[r²SCAN] In5Sn (R32, No. 155) (remark: doubtful): average DOS within approximately ±0.4 eV of the Fermi level = 0.448 states/eV per atom
[r²SCAN] CeCo2Ge2 (I4/mmm) (remark: doubtful): average DOS within approximately ±0.2 eV of the Fermi level = 0.880 states/eV per atom, electron spin polarization in an energy window around EF = 10.01 %, maximum local spin moment = 0.770 Bohr magnetons
[r²SCAN+SOC] SrAu2Ag2 (I4/mmm, No. 139), Ag-site In (In_Ag), 1 in 10: average DOS within approximately ±0.4 eV of the Fermi level = 0.359 states/eV per atom
[GGA-PBEsol] GdBiSO2 (Cm, No. 8) (remark: doubtful: the cell and its end members may not have kept one structure): alloy formation enthalpy from the Cm parent compounds GdBiO3 and GdBiS3 = 95.56 meV/atom
[WC] Ca2SnO4 (Pbam), Au substituting for Sn, 1 in 4: theoretical E_LUMO − E_HOMO = 0.179 eV
[rev-vdW-DF2] LaAlSi2 (P-3m1, No. 164) (remark: doubtful: it includes the strain energy of another functional's geometry): heat of formation = -0.51 eV per atom
[HSE] LiCd2GaSe4 (I-42m, No. 121): heat of formation = -0.90 eV per atom
[r²SCAN+rVV10] BaV2CoO8 (P-3, No. 147), (11-20) slab, 7.7 Å film: magnetization M = 0.19 μB/atom